Simulation summary

compound, case, functional, remark, result
α-cristobalite SiO2(101) with 4.9 NH2 per nm², "etch step (*O)3SiF + HF(g) + NH3(g) → (*O)2SiF2 + *OH + NH3(g) (HF breaking the Si-O back bond, with NH3 as the proton's relay), periodic slab with a lateral area of 1.63 nm²", r2SCAN+rVV10, "this method missed its lab check on barriers; the surface is metastable, as it has a lower form", activation barrier (from the adsorbed state) 0.81 eV; transition-state energy (relative to the separated reactants) -0.46 eV; reverse barrier (from an intermediate) 0.24 eV
otherwise H-covered Ge(001)-2×1, "reaction AsH2* + H* → AsH* + H2(g) (elimination from an adsorbed fragment; the group's H leaves with the other site's H) at the two atoms of one dimer (Ge-AsH2 and Ge-H), 2.56 nm² cell", rev-vdW-DF2//r2SCAN+rVV10, not checked against measurements; its electronic state is in doubt, "activation barrier 1.46 eV; overall barrier (largest rise from any state to a later one, desorption included) 1.56 eV"